Computed values

- zinc blende MnN, +2% biaxial strain in the (110) plane, other dimensions held: DFT (PBEsol) lowest optical phonon at the zone centre (negative if imaginary) 469.3 cm⁻¹
- cubic FeBa2TeO6 (space group No. 225): revPBE net magnetic moment 0.42 μB/atom
- Ge3Sn (space group P-4m2): PET-OMAD-S (machine-learned potential) bulk modulus 54 GPa
- hexagonal LiNa2SbO4 (space group No. 187), +0.5% biaxial strain in the (0001) plane: DFT (PBEsol) lattice constant a 3.620 Å, lattice constant c 9.193 Å, density 3.799 g/cm³, mean distance to the nearest neighbour 2.071 Å, shortest distance from Sb to its first shell of neighbours 1.872 Å, longest distance from Sb to its first shell of neighbours 2.090 Å
- RhNi3Al4 (space group P4/mmm): SevenNet-0 (machine-learned potential) lowest optical phonon at the zone centre (negative if imaginary) 70.33 cm⁻¹
- orthorhombic Cd4Zn2SeTe5 (space group No. 25): PET-MAD-S 1.6 (machine-learned potential) shear modulus (Hill average) 17.10 GPa, Young's modulus (Hill average) 45.20 GPa, Poisson's ratio (Hill average) 0.321, longitudinal speed of sound in a polycrystal 3.393 km/s, transverse speed of sound in a polycrystal 1.741 km/s, elastic Debye temperature 183.2 K
- bcc Sb: DFT (PBEsol) bulk modulus 71 GPa; vs measured: Sb (rhombohedral, R-3m): bulk modulus = 38.2 GPa
- trigonal ZnMg2O3 (space group No. 164): GW (G0W0 from PBE) calculated band gap 4.86 eV
- tetragonal Y2AsPO8 (space group No. 119): vdW-DF-cx calculated smallest direct gap 3.897 eV
- NbSSe, sheet, +1.5% uniaxial strain in its plane, at right angles to a shortest lattice vector, other dimensions held: GFN1-xTB (tight binding) density of states within about 0.2 eV of the Fermi level 1.548 states/eV per atom, energy relative to the unstrained cell 1.165 meV/atom, uniaxial stress, positive in tension 0.732 N/m
- tetragonal AlBN2 (space group No. 115), -3.6% biaxial strain in the (001) plane, other dimensions held: DFT-LDA static dielectric constant 9.0
- hexagonal VZrN2 (space group No. 187): MS2 density of states within about 0.2 eV of the Fermi level 0.502 states/eV per atom, mean Fermi velocity 3.010 10⁵ m/s
- InGaAsSb (space group R3m), on the lattice of InGaPSb: DFT-LDA calculated band gap 0.00 eV
- hexagonal Ni6TaZr6B8 (space group No. 175): DFT (PBE) calculated gap between filled and empty bands at the mesh's k-points, which can be wider than the band gap (0 if under 0.1 eV) 0.00 eV
- tetragonal SnIn4Au3 (space group No. 99): PBE+D3 (remark: doubtful: it includes the strain energy of another functional's geometry) formation energy -0.09 eV/atom
- orthorhombic ordered Ge0.5Si0.5O2 (space group No. 46), at 3 GPa: revTPSS mean electron effective mass 0.52 m_e